With optB88-vdW, we obtain for rock-salt AsSn (at 1.5 GPa) (remark: without LO-TO splitting) a highest phonon wavenumber at q = 0 (without LO–TO splitting) of 62 cm-1. Calculations on AlGaN$_{2}$ (R3m, no. 160) with PBEsol yield a mean atomic volume of 10.9 A^3/atom.